crystal & space group & functional & G [GPa] & Young's modulus [GPa] & negative ratio of transverse to axial strain & crystal density [g/cm³] & K [GPa] & universal elastic anisotropy index \\
\hline
Rh$_{7}$Si & Fm$\bar{3}$m & r2SCAN meta-GGA & 143 & 365 & 0.28 & 11.5 & 274 & 0.42 \\
KMo$_{2}$SbO$_{8}$ & P$\bar{1}$ & r2SCAN meta-GGA & 19.0 & 46.7 & 0.23 & 4.29 & 21.0 & 2.8 \\
Ti4CAs2P & P-3m1 & r2SCAN meta-GGA & 101 & 251 & 0.23 & 5.42 & 157 & 0.58 \\
ZrSnTe$_{3}$ & Pnma & r2SCAN+rVV10 & 14.3 & 35.6 & 0.25 & 5.96 & 22.4 & 1.0 \\
CaNiPdAl5 & Imm2 & r2SCAN meta-GGA & 50.2 & 127 & 0.26 & 4.05 & 88.0 & 0.17 \\
Pt$_{6}$Zn$_{5}$Al & Immm & r2SCAN meta-GGA & 78.2 & 207 & 0.33 & 14.9 & 199 & 0.38 \\
Chevrel-phase NdMo$_{6}$Se$_{8}$ & - & r2SCAN meta-GGA & 39.1 & 100 & 0.28 & 7.12 & 73.8 & 0.63 \\
Sr$_{5}$MnS$_{6}$ & C2/m & r2SCAN+rVV10 & 34.5 & 86.1 & 0.25 & 3.72 & 57.4 & 0.31 \\
U$_{3}$NiRu$_{2}$Al$_{3}$ & P$\bar{6}$2m & r2SCAN meta-GGA & 54.8 & 144 & 0.32 & 10.7 & 132 & 0.09 \\
BaLa$_{3}$S$_{4}$ & P6$_{3}$/mmc & r2SCAN+rVV10 & 38.4 & 98.2 & 0.28 & 5.30 & 74.4 & 0.51 \\
ZnTeF$_{6}$ & R$\bar{3}$ & r2SCAN meta-GGA & 20.3 & 44.9 & 0.11 & 4.44 & 15.2 & 4.0 \\
UVSe$_{3}$ & Pnma & r2SCAN meta-GGA & 36.5 & 94.1 & 0.29 & 7.72 & 71.8 & 0.72 \\
Hf$_{4}$ZnPN$_{2}$ & P$\bar{6}$m2 & r2SCAN meta-GGA & 114 & 280 & 0.23 & 11.6 & 171 & 0.04 \\
CaWON$_{2}$ & P1 & r2SCAN meta-GGA & 86.7 & 219 & 0.26 & 7.33 & 146 & 0.61 \\
Fe$_{2}$CoGe & P4/mmm & r2SCAN meta-GGA & 69.0 & 179 & 0.30 & 8.27 & 145 & 1.5 \\
CrRh$_{4}$ZnGa$_{2}$ & P4/mmm & r2SCAN meta-GGA & 88.9 & 234 & 0.31 & 10.3 & 208 & 0.64 \\